First-principles data

| compound | system | theory | remark | Si 2p3/2 binding energy (referenced to the vacuum level of the adsorbate-free surface, calibrated to one measured line) [eV] | Si 2p3/2 chemical shift referenced to the substrate's own Si 2p3/2 line [eV] |
|---|---|---|---|---|---|
| surface of dried amorphous SiO2, with exposed Si atoms under strain and 1.4 free OH per square nanometre | surface Si atom (bonded to 4 O, and to N of the adsorbate; 1.4 Å below the adsorbate-free surface's top heavy atom) beside intact adsorbed HfCp(NMe2)3, coverage 0.69 per nm² | PBEsol ΔSCF on r²SCAN+rVV10 geometries | its lab check passed, but had no case like this; one small patch, and a learned potential made the glass; the surface is metastable, as it has a lower form; partly dissociated, with a bond stretched by over 18% | 108.75 | 0.18 |
| (NH2 + H)/Si(100)-(2×1) (one pair per dimer, all NH2 on one side of the row) | Si atom (bonded to H and 3 Cl, and to N of the surface) of intact adsorbed SiHCl3, coverage 0.85 per nm² | HSE06 ΔSCF on r²SCAN+rVV10 geometries | its lab check passed, but had no case like this | 106.78 | 3.43 |